Simulation summary

Task: estimate the PBE0-D3(BJ)/SMD//B3LYP-D4 result for wet cleavage of the Si-O bond of Si(CF3)(OH)2-OSiH3 by water, no added acid or base (cluster model of a low-k film or silane monolayer) (extra explicit H2O: 3, medium: pure water, mechanism: associative) (remark: this method missed its lab check).
Answer: Gibbs energy ΔG of the post-reactive complex relative to the reactants at infinite separation (25 °C) 14.2 kJ mol⁻¹

Task: estimate the r2SCAN ΔSCF result for the metal atom (of those within 4 Å) whose 1s level changes most at an O vacancy (charge +2) in am-InGaZnO4 (remark: not checked against measurements; a learned potential made the glass; without the cell's charged background, about 0.2 eV higher per unit of positive charge; some sites include a lasting rearrangement of the glass).
Answer: site-averaged In 3d CLS in 4-fold oxygen coordination (9 sites, site BE minus mean In BE in the defect-free film) 0.52 eV, site-averaged In 3d CLS in 5-fold oxygen coordination (15 sites, site BE minus mean In BE in the defect-free film) 0.34 eV, mean Zn 2p core-level binding-energy shift over 36 Zn sites (relative to the Zn mean in the defect-free film) 0.50 eV, ΔE_B(Zn 2p) relative to the Zn average in the defect-free film (minimum of 36 Zn sites) -0.75 eV, ΔBE(Zn 2p) relative to the Zn mean in the defect-free film (max of 36 Zn sites) 1.21 eV and site-averaged Zn 2p CLS in 3-fold oxygen coordination (13 sites, site BE minus mean Zn BE in the defect-free film) 0.78 eV

Task: estimate the r2SCAN-D4/SMD//B3LYP-D4 result for Sc–N bond scission in Sc(OH)2(H2O)-NHSc(OH)2(H2O), a molecular model of ScN, via acidic hydrolysis with H3O⁺ in water (microsolvated by 3 additional H2O, c(etchant) = 1 mol/L, bond hydrolysis) (remark: this method missed its lab check; includes the metal's uptake of water; the metal may hold too few waters; forms with a further bridge, which can be much lower, were left out).
Answer: free energy of the pre-reaction complex with respect to the isolated reactants at 25 °C -116.4 kJ mol⁻¹, Gibbs energy of the transition state relative to the separated reactants (Sc-N breaks and 2 H transfers, 25 °C) -68.3 kJ/mol and Gibbs energy ΔG of the post-reactive complex relative to the reactants at infinite separation (25 °C) -171.8 kJ mol⁻¹

Q: What does PW6B95-D3(BJ)//ωB97X-D3(BJ) give for the gas-phase protolysis Pt(CH3)3Cp + HI → Pt(CH3)2CpI + CH4 (remark: the same calculation in ωB97M-V missed its lab check on activation energies; a run didn't converge)?
A: The 298 K enthalpy of the transition structure for elementary step 1 of 2 on the singlet PES relative to infinitely separated reactants is 86.2 kJ mol⁻¹.

Q: What does RPBE ΔSCF on r2SCAN+rVV10 geometries give for an I atom (bonded to Ti, and to 3 Ir of the surface; one of 2 alike) of intact adsorbed TiI4 on (2×2) phase of fcc-site O on Ir(111) at 1/4 ML coverage (coverage = 0.98/nm2) (remark: its lab check passed, but had no case like this; at best metastable, as a reacted form is lower; a bond of the surface opens)?
A: The I 3d5/2 binding energy (referenced to the Fermi level, calibrated to one measured line) is 619.79 eV.

Task: estimate the PBEsol ΔSCF on r2SCAN+rVV10 geometries result for a surface Cu atom (bonded to 9 Cu, and to Cl of the adsorbate; level with the adsorbate-free surface's top heavy atom; one of 2 alike) beside intact adsorbed SiCl3 on bare Cu(111) (coverage 1.14 per nm²) (remark: its lab check passed, but had no case like this).
Answer: Cu 2p3/2 binding energy (referenced to the Fermi level, calibrated to one measured line) 932.60 eV and E_B(Cu 2p3/2) − E_B(substrate Cu 2p3/2) -0.21 eV

Task: estimate the r2SCAN on r2SCAN+rVV10 geometries result for a surface S atom (bonded to Zn, and to Ti of the adsorbate; accepting 2 H bonds from S; 0.1 Å below the adsorbate-free surface's top heavy atom) beside the adsorbed product of the step S-H* + TiCl4 → S-TiCl3* + HCl on sphalerite-type ZnS(110) with one H2S for each top-layer Zn, one third of them dissociated into SH and H (coverage = 0.82/nm2) (remark: the surface is metastable, as it has a lower form; the product may have lower forms).
Answer: ground-state Bader charge of S -0.88 e and Bader atomic charge q(S) in the core-hole final state, hole charge counted -0.55 e

Q: What does r²SCAN give for Hf-site Ti next to an O vacancy in baddeleyite-type HfO2 (O site with 3 Hf ligands, mean bond length 2.08 Å, net spin moment 2 μB when the charge is 0 and 1 μB when it is -1, metastable geometry at charge -1) (remark: the spin is unsure; the host also self-traps holes; such values missed their lab check)?
A: The photoluminescence linewidth at 0 K for recombination of a valence-band hole with the defect in charge state -1 is 0.47 eV.

Q: What does HSE06 give for O-site F next to Zr-site Y in ordered Hf0.5Zr0.5O2 (Pc, no. 7) (polar orthorhombic phase, Hf and Zr in alternate (001) planes, charge +1, spin 1/2, on the O site with 1 Hf and 2 Zr at a mean 2.11 Å, about C1 symmetry, nucleus: Y with 1 F at 2.20 Å and 6 O at 2.20 to 2.37 Å, part of the defect, 2.37 Å from the atom with the most spin) (remark: a lower, rearranged state exists; the isotropic part lacks core polarization)?
A: The isotropic HFCC of ⁸⁹Y is 1.63 MHz and the ⁸⁹Y uniaxial hyperfine constant (A∥ − a_iso)/2 is -0.55 MHz.

Task: estimate the LAK on r2SCAN geometries result for a Ga atom (neighbours O at 1.88, 1.91 and 1.91 Å; nearest metal Ga at 3.00 Å; 3.88 Å from the defect) with the most spin in its sphere at an O vacancy holding one H (charge 0; as H on metal; the missing O was bonded to 3 Ga; nearest metals Ga at 1.9 Å, Ga at 2.1 Å, Ga at 2.1 Å, Ga at 3.1 Å and Ga at 3.6 Å) in am-Ga2O3 (remark: not checked against measurements; a learned potential made the glass; the isotropic part lacks core polarization; this form is never the stable one in HSE06).
Answer: isotropic hyperfine parameter for ⁶⁹Ga 4446 MHz, smallest-magnitude principal component of the ⁶⁹Ga HFC tensor 4380 MHz, intermediate-magnitude ⁶⁹Ga A-tensor principal component 4383 MHz and ⁶⁹Ga hyperfine principal value (largest in magnitude) 4574 MHz

Q: What does r2SCAN ΔSCF on r2SCAN+rVV10 geometries give for a surface Zn atom (bonded to 3 O, and to Cl of the adsorbate; 1.3 Å below the adsorbate-free surface's top heavy atom; one of 2 alike) beside reacted AlCl3 (split into AlCl2 (on O and Zn) and Cl (on Zn)) on hydroxylated wurtzite ZnO(0001) with a bridging OH density of 5.6 × 10¹⁴ cm⁻² (coverage = 0.92/nm2) (remark: its lab check passed, but had no case like this; the slab has an unscreened polarization field; the slab's own field lowers the top's lines by roughly 0.2 eV against the substrate's; its calibration, in a metal, may not carry over; other products may be lower)?
A: The BE(Zn 2p3/2) relative to E_vac of the surface prior to adsorption (single-line experimental calibration) is 1024.50 eV.

Task: estimate the HSE06 result for substitutional Ga on the Si site near the interface of Si3N4 on the polar faces of Al0.25Ga0.75N (amorphous Si3N4 on Al0.25Ga0.75N(0001) (metal polarity), interface 1, 5.6 Å into the Si3N4, N coordination 4) (remark: one site in one model; this method missed its lab check).
Answer: Fermi level position above the Al0.25Ga0.75N VBM where the stable charge state changes between 0 and -1 1.63 eV, (0/-1) charge transition level below the CBM of Al0.25Ga0.75N 2.09 eV, trap energy E_T − E_V for the 0/-1 transition, with respect to the a-Si3N4 valence band 1.11 eV and conduction band minimum of amorphous Si3N4 minus the (0/-1) charge transition level 3.33 eV

Q: What does r²SCAN give for an K atom occupying an Ru site in amorphous Ru70Ta30 (mean of the per-site values) (remark: not checked against measurements; a learned potential made the glass; only 1 site gave a value; sites were chosen for an easy hop of the host's atom)?
A: The hopping barrier to a neighbouring vacant Ru site is 0.32 eV.

Task: estimate the r2SCAN + Landauer transport result for the bcc W Σ9 (114)[1-10] symmetrical tilt grain boundary containing Ni (on W sites, solute coverage 2.35 atoms/nm²) (remark: this method missed its lab check on pure metals' clean boundaries; the functionals differ widely on the added resistance; may not be converged).
Answer: increase in resistance-area product over the clean boundary 0.070 fΩ m², AR 1.40 fΩ m², mean probability of electron backscattering at the interface 54.9 % and ballistic Landauer conductance per unit area 0.3930 ×10¹⁵ S/m²

Q: What does r2SCAN+rVV10 give for the band of the C-C stretch of CH bonded to two C and Hf (mixed with the bend of CH bonded to two C and Hf; C-C stretch of CH3 bonded to C; the 4th highest in wavenumber of 4 such; one mode per cell) at the reacting site after the step O-H* + Hf(MeCp)2Me(OMe) → O-Hf(MeCp)2(OMe)* + CH4 on surface-hydroxylated α-Al2O3(0001) with bridge-bonded OH at an areal density of 15.3 nm⁻² (slab model with a cell area of 1.4 nm²) (remark: the product may have lower forms)?
A: The avg. bond length (stretching bonds) is 1.413 Å, the longitudinal Cartesian force constant between the bonded atoms is 29.5 eV/Å² and the contribution of the assigned motion to the band is 43 %.

Task: estimate the r2SCAN ΔSCF on r2SCAN+rVV10 geometries result for a surface Ta atom (bonded to 6 O, and to O of the adsorbate; 3.7 Å below the adsorbate-free surface's top heavy atom) beside the adsorbed product of the step O-Hf(C5H5)(NMe2)2* + H2O → O-Hf(C5H5)(NMe2)(OH)* + HNMe2 (earlier: HfCp(NMe2)3 binds at O-H and loses NMe2 as HNMe2) on amorphous Ta2O5 bearing 4.7 OH groups per square nanometer (coverage = 0.79/nm2) (remark: its lab check passed, but had no case like this; one small patch, and a learned potential made the glass; the surface is metastable, as it has a lower form; its calibration, in a metal, may not carry over; the product may have lower forms; less sure for a transition metal in a compound).
Answer: BE(Ta 4f7/2) relative to E_vac of the surface prior to adsorption (single-line experimental calibration) 31.00 eV

Task: estimate the r2SCAN on HSE06 geometries result for Al-site Mg next to Al-site Ti in wurtzite AlN (charge -1, spin 1/2, about Cs symmetry, nucleus: Al with 4 N at 1.85 to 1.90 Å, 3.18 Å from the atom with the most spin, mean of 2 alike).
Answer: e²qQ/h of ²⁷Al 2.22 MHz and net spin within the atom's Voronoi cell 0.006 electrons

Task: estimate the RPBE on r2SCAN geometries result for the In knock-on in ordered In0.5Ga0.5As (CuAu-ordered zinc-blende lattice, recoiling atom coordinated by 4 As, 144-atom supercell at 0 K, launched roughly 3° away from [001] (50° from the nearest bonded neighbour), 2.0 Å impact parameter on the As atom 1.7 Å ahead, one trajectory, recoil energy 18.8 eV) (remark: not checked against measurements).
Answer: E_stored (relaxed defect configuration) 4.45 eV

Task: estimate the PBEsol ΔSCF on r2SCAN+rVV10 geometries result for a C atom (in a molecule with no bond to the surface; bonded to 3 H and N; one of 4 alike) of intact adsorbed SiMe2(NMe2)2 on Ru(0001) slab with H adatoms in threefold fcc sites at full monolayer coverage (coverage = 0.99/nm2) (remark: not checked against measurements; at best metastable, as a reacted form is lower).
Answer: work-function-corrected C 1s BE shift (adsorbate-free surface Φ added) relative to C bonded to 3 H and N in gas-phase Me2Si(NMe2)2 -0.76 eV

Q: What does r2SCAN+rVV10//rev-vdW-DF2 give for the reaction AlH3(N(CH3)3)* → AlH3* + N(CH3)3* on Al-terminated Al3Ta(110) precovered with 15.1 F per nm² (1.4 nm² cell) (remark: the same calculation in rev-vdW-DF2 missed its lab check on clean surfaces' barriers; the layer has a lower arrangement that the search missed; the surface itself rearranges; counts from the reactant's rearranged layer; the top may be too high, as its layer is in a higher form than the reactant's; the search may have missed a lower arrangement of the layer; may include a further rebuilding of the surface; any barrier to entering the layer is left out; only an estimate, as no saddle converged)?
A: The apparent activation energy relative to the gas-phase reactant is -0.68 eV.

Task: estimate the r²SCAN result for interstitial P in amorphous Ta36Si14N50 (initially placed in the largest voids and relaxed, averaged over sites) (remark: this method missed its lab check; a learned potential made the glass; the glass settled further at some sites; an estimate, as the glass settled further at some sites; single hops understate the barrier to diffusion).
Answer: solution energy at the easiest hop's saddle against bulk P 1.68 eV

Task: estimate the PBEsol result for the polar Pca2₁ phase of HfO2 with 12.5 cat.% Ce ((001) film, -2% epitaxial strain, one Hf28Ce4O64 SQS supercell) (remark: not checked against measurements).
Answer: orientationally averaged static dielectric constant, clamped cell 23.5, static dielectric constant normal to the film at fixed strain 25.2, mean electronic dielectric constant 5.51, static dielectric tensor component ε_11 at fixed strain, with 1 along the long axis a 20.7, ε_22^S (static) 24.5 and static dielectric constant along the polar c axis at fixed strain 25.2

Task: estimate the result of a collision-limit estimate on ωB97M-V//PBE0-D3(BJ) for the gas-phase reaction [ZnHMe]2 → 2 ZnHMe (remark: not checked against measurements).
Answer: log₁₀ of the upper-bound high-pressure-limit rate coefficient in s⁻¹ at 200 °C 12.4

Task: estimate the LDA result for Pca2₁ Hf0.75Zr0.25O2 with 6.25% Gd on cation sites, compensated by vacancies on 1.56% of O sites (zero stress, one Hf23Zr7Gd2O63 special quasirandom structure (SQS)) (remark: not checked against measurements).
Answer: Hill average of the bulk modulus, K_H 225 GPa and VRH shear modulus 107 GPa